formula & space group & case & method & remark & result \\
\hline
Al5Co2Ni2W & R3m, no. 160 & - & HSE06 & doubtful: it includes the strain energy of another functional's geometry & formation enthalpy -0.3 eV atom⁻¹ \\
LaO6Sc3 & Imm2, no. 44 & - & r²SCAN & - & conduction-band effective mass 2.10 m_e \\
HfN4Zr3 & C2/m, no. 12 & +1.5% uniaxial deformation along [100] & vdW-DF2 & - & computed band-gap energy 0.0 eV \\
Au4Ga3Sb & I4/mmm, no. 139 & - & r²SCAN & - & volume 20 Å^3/atom \\
NiRhRu4 & P3m1, no. 156 & - & PET-OMat-S (machine-learned potential) & - & volume 13 Å^3/atom \\
AlN4ScY2 & C2/m, no. 12 & +2% uniaxial deformation along [010] & LDA & - & E_strain 4.128 meV per atom; σ (uniaxial, tension positive) 5.538 GPa \\
C8H6N2O2Te4 & P-1 & -2% biaxial strain in the (010) plane & HSE06+D3(BJ) & - & E_strain 0.509 meV per atom; mean in-plane stress (negative in compression) -0.490 GPa \\
Pb2SSe & - & two-dimensional crystal, -1.6% in-plane biaxial strain & r²SCAN & doubtful & ionization potential (IP) 4.3 eV \\
C2SiTi & P63mc, no. 186 & +1.2% shear, axes [0001] and [11-20] & PBEsol & - & mean nearest-neighbor separation 1.913 Å; smallest first-neighbour distance of titanium 1.965 Å; maximum distance from Ti to its first-shell neighbors 2.103 Å \\
ZrPtSe3Te & Cm & - & r2SCAN+D3(BJ) & - & lattice constant a 14.27 Å; b-axis lattice constant 3.754 Å; c 6.281 Å; theoretical density 7.113 g cm⁻³; mean nearest-neighbor separation 2.582 Å; cell angle beta (conventional cell) 115.4 degrees \\
Mn3C & Pnma & - & PBEsol & - & index of refraction at 589 nm 3.863; index of refraction at 193 nm 1.525 \\
B2Ta3 & P4/mbm, no. 127 & -4.5% (110) biaxial strain & SG4 & - & electronic density of states near the Fermi level (within about 0.2 eV) 0.277 states/eV per atom; E_strain 97.57 meV per atom; mean in-plane stress (negative in compression) -29.80 GPa \\
O3RuSr & Imma, no. 74 & - & PBEsol & - & formation enthalpy -1.9 eV atom⁻¹ \\
ZrMo3Se2Te6 & P3m1 & - & r2SCAN+rVV10 & - & electronic density of states near the Fermi level (within about 0.4 eV) 0.234 states/eV per atom \\
Au3Pd & I4/mmm, no. 139 & with the lattice vectors of Au3Cu & PBEsol & - & B_0 225 GPa \\
Zr3Ti3C2N4 & Pmm2 & +1.2% uniaxial strain along [010] & r²SCAN & - & lattice constant a 3.147 Å; b-axis lattice constant 4.531 Å; c 9.450 Å; theoretical density 6.128 g cm⁻³; mean nearest-neighbor separation 2.187 Å; smallest first-neighbour distance of nitrogen 2.140 Å \\
HfO4V & I41md, no. 109 & +1% uniaxial deformation along [100] & r²SCAN & - & volume 11 Å^3/atom \\
Pt7V6 & R-3m, no. 166 & - & OFR2 & doubtful & net magnetic moment μ 0.3 μ_B/atom \\
AlC2TiW2 & P63/mmc, no. 194 & - & SevenNet-l3i5 (machine-learned potential) & - & Voigt–Reuss–Hill shear modulus 81.28 GPa; Young's modulus (Voigt–Reuss–Hill average) 216.3 GPa; elastic stiffness c11 327.3 GPa; elastic stiffness c12 144.9 GPa; elastic stiffness c13 163.9 GPa; elastic stiffness c33 312.7 GPa \\
MoNiO6V2 & R3, no. 146 & - & PBEsol & not the ground state & net magnetic moment μ 0.0 μ_B/atom \\
trirutile-type Bi2MgO6 & - & -1.5% uniaxial deformation along [110] & r²SCAN & - & average transverse strain 0.191 % \\
BaRuO4 & I41/amd & - & r2SCANh & - & optical reflectance for 589 nm light 13.91 %; index of refraction at 589 nm 2.189; optical constant k at λ = 589 nm 0.001; index of refraction at 193 nm 1.935; optical constant k at λ = 193 nm 1.106 \\
TaRu4Al3 & P4/mmm & - & LDA & - & electronic density of states near the Fermi level (within about 0.2 eV) 0.522 states/eV per atom \\
Ag3Bi4La3 & I-43d, no. 220 & - & r²SCAN & - & computed band-gap energy 0.7 eV \\
Ta2GaGe & P63/mmc & - & SOGGA & - & electronic density of states near the Fermi level (within about 0.2 eV) 0.487 states/eV per atom \\
AuY3 & Cmcm, no. 63 & - & MACE-MPA-0 (machine-learned potential) & - & volume 28 Å^3/atom \\
Al4CoNb2 & Cm, no. 8 & nonmagnetic calculation & r²SCAN & - & lattice constant a 10.61 Å; b-axis lattice constant 2.893 Å; c 7.068 Å; theoretical density 5.509 g cm⁻³; mean nearest-neighbor separation 2.587 Å \\
AgNb2Pd3 & P4mm, no. 99 & - & PBEsol & - & volume 16 Å^3/atom \\
CaCd2P2 & P-3m1, no. 164 & (0001) plane strained biaxially by +2%, remaining dimensions unchanged & PBEsol & - & E_strain 8.064 meV per atom; mean in-plane stress (negative in compression) 3.101 GPa \\
potarite (HgPd) & P4/mmm, no. 123 & +3% shear, axes [100] and [001] & r²SCAN & - & electronic density of states near the Fermi level (within about 0.2 eV) 0.259 states/eV per atom; average band velocity magnitude at E_F 10.29 10⁵ m/s; E_strain 3.169 meV per atom; stress in shear 1.754 GPa \\
Ca2LaCuSe4 & Cmmm & - & HSE12s & - & computed minimum direct band gap 2.664 eV \\
MnO6Pb2W & C2/m, no. 12 & - & r²SCAN & - & average Mn-site bond length (6 nearest neighbors) 2.170 Å \\